With DFT (r2SCAN), we obtain for O32PbZr15 (P1) a net magnetization of 0.0 μ_B/atom.

With DFT (r2SCAN), we obtain for L12 Al3Sc an average energy of a set of vacancies of 1.28 eV.

In the lab, Fe2MgO4 (spinel, Fd-3m) shows a saturation moment per atom of 0.157 μB (0 K). With r2SCAN+U+rVV10, we obtain for Fe2MgO4 (Imma) a net magnetization of 0.0 μ_B/atom.

With r2SCAN+rVV10, we obtain for Al2AsSb (I-42d) a bulk elastic modulus of 66 GPa.

Calculations on ScAlGe (Cmcm) with DFT (r2SCAN) yield a rigidity modulus of 63 GPa and a Young's modulus of elasticity of 155 GPa.

With G0W0 with the Bethe-Salpeter equation (from r2SCAN), we obtain for monoclinic Mo2O8Zr (C2/c) (remark: estimated for the indirect exciton, with the direct one at 3.96 eV) a calculated optical band gap (G0W0-BSE) of 3.84 eV.

Calculations on interstitial Ga in YZrN2 (R-3m) with DFT (r2SCAN) (remark: with one N atom pushed out of its site) yield a binding energy Eb of one inserted Ga atom of -7.16 eV and a ΔV on adding one Ga atom of 27.6 Å3.

Calculations on Li4P2Sr (R-3m) with r2SCAN+rVV10 yield a rigidity modulus of 39 GPa and a Young's modulus of elasticity of 91 GPa.

With hybrid DFT (HSE06), we obtain for Ga20La11O48Sb (F222) a calculated Eg (direct) of 3.75 eV, a calculated E_gap with SO coupling of 3.66 eV, a calculated density of 6.28 g/cm^3 and a formation energy with respect to competing phases of 18 meV/atom.

Calculations on GaNaP (C2/m) with hybrid DFT (HSE06) yield a calculated Eg (direct) of 1.19 eV, a calculated E_gap with SO coupling of 1.08 eV, a calculated density of 3.25 g/cm^3 and a formation energy with respect to competing phases of 55 meV/atom.

Calculations on N6WZr3 (Iba2) with hybrid DFT (HSE06) yield a calculated band-gap energy of 2.4 eV.

Calculations on InSiTe3 (R-3) with HSE06 with spin-orbit coupling yield an Eg,dir − Eg (HSE06+SOC) of 0.14 eV and a spin–orbit lowering of the HSE06 gap Eg of 0.23 eV.